DFT results

- Ta4WSe10, Bi replacing Ta (site 4 of 4) in a sheet, sublattice concentration 1/8: DFT-PBEsol substitution energy 3.26 eV
- SrHOBr [C2/m], S replacing O, sublattice concentration 1/8: DFT-HSE06 substitution energy 2.96 eV
- ZrAuAl2 [P4/mmm], Hg replacing Al, sublattice concentration 1/16: r²SCAN+SOC (remark: doubtful) substitution energy 0.89 eV
- MoCu [P4/mmm], Nb replacing Mo, sublattice concentration 1/16: DFT-HSE06 substitution energy -0.35 eV